| Compound | Space group | Case | Functional | Remark | Result | experimental value |
|---|---|---|---|---|---|---|
| B3NP2 | P3m1 | - | PBEsol | - | volume 9.7 Å3/atom | - |
| ordered Sn0.5Ge0.125Si0.375 | Pmm2 | +1.2% isotropic strain within the (010) plane | r2SCAN | - | cell parameter a 4.293 angstrom; lattice constant b 4.254 angstrom; c-axis lattice parameter 12.25 angstrom; D_calc 4.690 g/cm³; average nearest-neighbor distance 2.586 angstrom; shortest Sn–X distance (X in the first shell) 2.609 angstrom | - |
| A15 IrTi3 | - | - | PBE | - | calculated bandgap energy 0.00 eV | band gap = 0 eV (A15, a metal, no gap) |
| ordered Ta0.25Nb0.75N | R-3m | under 4.5 GPa pressure | PBEsol | - | cell parameter a 3.077 angstrom; c-axis lattice parameter 30.35 angstrom; D_calc 10.32 g/cm³; average nearest-neighbor distance 2.173 angstrom; shortest Ta–X distance (X in the first shell) 2.160 angstrom; distance from Ta to its farthest first-shell neighbor 2.160 angstrom | - |
| AsInP2 | Cm | - | PET-OMat-S (machine-learned potential) | - | Hill-averaged shear modulus GH 25.32 GPa; polycrystalline Young's modulus (Hill) 61.70 GPa | - |
| ordered Hf0.5Zr0.5S2 | P2_1/c | - | PBEsol | - | shortest interatomic distance involving Zr 2.513 angstrom | - |
| Zn2Ga3AlO8 | R-3m | -0.75% biaxial strain in the (0001) plane | PBEsol | - | calculated bandgap energy 2.83 eV | - |
| Ni3Co4Mn | P-4m2 | +1.6% isotropic strain within the (100) plane | PBEsol | - | c-axis lattice parameter 7.054 angstrom; D_calc 9.058 g/cm³; average nearest-neighbor distance 2.434 angstrom; shortest Co–X distance (X in the first shell) 2.416 angstrom; distance from Co to its farthest first-shell neighbor 2.546 angstrom; εzz (z normal to the (100) plane) -1.945 % | - |
| Bi2Cd2Se5 | P-3m1 | - | rev-vdW-DF2 | - | B0 43 GPa | - |
| Cr3RbF10 | Pmma | - | r2SCAN | - | largest local magnetic moment (spin contribution) 2.860 μ_B | - |
| ordered Ge0.5Si0.5O2 | Cmmm | [010] axis strained uniaxially by +3% | optB88-vdW | without LO-TO splitting | highest optical phonon frequency at Γ 821 cm-1 | - |
| SnGeSb4Te8 | - | sheet | PBE | - | cell parameter a 4.322 angstrom; lattice constant b 7.509 angstrom; average nearest-neighbor distance 3.021 angstrom; vertical height h between the lowest and highest atoms 11.02 angstrom; shortest Sb–X distance (X in the first shell) 2.988 angstrom; distance from Sb to its farthest first-shell neighbor 3.253 angstrom | - |
| AuSi4 | Ccce | at 10 GPa | PBEsol | - | volume 14.8 Å3/atom | - |
| Ba10As5ClBr4 | R-3m | - | PET-OMat-S (machine-learned potential) | without LO-TO splitting | highest optical phonon frequency at Γ 161 cm-1 | - |
| Zn2GeSiN4 | Pc | +1.5% isotropic strain within the (001) plane | PBEsol | - | cell parameter a 5.186 angstrom; lattice constant b 5.422 angstrom; c-axis lattice parameter 8.121 angstrom; D_calc 5.424 g/cm³; average nearest-neighbor distance 1.840 angstrom; shortest Ge–X distance (X in the first shell) 1.856 angstrom | - |
| GaSc2N3 | P-3m1 | - | rev-vdW-DF2 | - | electron effective mass m* 0.40 m_e | - |
| ScNbO4 | P-4m2 | - | PBE | doubtful: it includes the strain energy of another functional's geometry | formation energy -2.93 eV atom⁻¹ | - |
| CdPtCl6 | R-3 | - | PBE | - | C33 67.60 GPa; C44 17.19 GPa; isotropic Poisson ratio (VRH) 0.318; longitudinal sound velocity vl (polycrystalline) 3.518 km/s; transverse sound velocity vt of the polycrystalline aggregate 1.817 km/s; θD^el 212.8 K | - |
| Al2In2SbAs2P | Pmm2 | - | PBE | - | volume 27.1 Å3/atom | - |
| NaLiCr2F8 | Immm | +2.4% biaxial strain in the (100) plane | r²SCAN+rVV10 | - | total magnetic moment per atom 0.50 μ_B/atom | - |
| FeCo2NiB2 | Cm | +2% biaxial strain in the (001) plane | PBE | - | calculated bandgap energy 0.00 eV | - |
| KRbCr2O3 | R-3m | - | CHGNet 0.3.0 (machine-learned potential) | without LO-TO splitting | highest optical phonon frequency at Γ 527 cm-1 | - |
| hcp Ru | P63/mmc | +1% biaxial strain in the (0001) plane, other dimensions held | PET-OMat-S (machine-learned potential) | - | E(ε) − E(0) 6.041 meV/atom; mean in-plane stress σ∥ (positive = tensile) 6.800 GPa | - |
| Zr2SrBaO6 | Amm2 | [001] axis strained uniaxially by -1.2% | SevenNet-0 (machine-learned potential) | - | volume 15.0 Å3/atom | - |